Compound	System	Functional	Remark	Result
α-cristobalite SiO2(101) surface with 4.9 single silanol groups/nm²	reaction O-H* + SiH3Me → O-SiH2Me* + H2 (first ligand exchange), 1.63 nm² cell	transition-state theory on rev-vdW-DF2//r2SCAN+rVV10	r2SCAN+rVV10 missed its lab check on barriers	log10 of the rate constant of crossing the barrier in s⁻¹ (from the adsorbed state, 300 °C) -2.2; log10 of the rate constant of crossing the barrier in s⁻¹ (from the adsorbed state, 400 °C) -0.2
β-Si3N4(0001) with 6.0 NH2 and 6.0 NH per nm²	reaction N-InMe2* + N2H4 → N-InMe(NHNH2)* + CH4 (co-reactant's ligand exchange; following N-H* + InMe3 → N-InMe2* + CH4; the grafted In is bonded to one N and two NH2 of the surface), 1.50 nm² cell	transition-state theory on rev-vdW-DF2//r2SCAN+rVV10	r2SCAN+rVV10 missed its lab check on barriers; other bonds change too	log10 of the rate constant of crossing the barrier in s⁻¹ (from the adsorbed state, 100 °C) -6.8; log10 of the rate constant of crossing the barrier in s⁻¹ (from the adsorbed state, 200 °C) -2.9; log10 of the rate constant of crossing the barrier in s⁻¹ (from the adsorbed state, 300 °C) -0.3; log10 of the rate constant of crossing the barrier in s⁻¹ (from the adsorbed state, 400 °C) 1.5
bare Ge(100)-p(2×2), buckled-dimer reconstruction	reaction SiCl3* → SiCl2* + Cl* (further dissociation; following Si2Cl6 → SiCl3* + SiCl3*; the grafted Si is bonded to one Ge of the surface; SiCl3 = trichlorosilyl), 1.28 nm² cell	transition-state theory on RPBE//r2SCAN+rVV10	not checked against measurements; the saddle may be that of another motion	log10 of the rate constant of crossing the barrier in s⁻¹ (100 °C) -0.9; log10 of the rate constant of crossing the barrier in s⁻¹ (200 °C) 2.1; log10 of the rate constant of crossing the barrier in s⁻¹ (300 °C) 4.1; log10 of the rate constant of crossing the barrier in s⁻¹ (400 °C) 5.5